1. [1-100]-tilt symmetric grain boundary on (22-41) in hcp-Os: r²SCAN closest Os-Os approach 2.47 Å